DFT results

With LDA, we obtain for Cu3PS4 (space group P2_1) (remark: doubtful: it includes the strain energy of another functional's geometry) a configurational energy (Pmn21 ordering taken as zero) of 120.2 meV atom⁻¹.
With PET-MAD-S 1.6 (machine-learned potential), we obtain for ordered GeS0.5Se0.5 (space group Pmc2_1) (remark: doubtful: it includes the strain energy of another functional's geometry) a configurational energy (Pmn21 ordering taken as zero) of 0.420 meV atom⁻¹.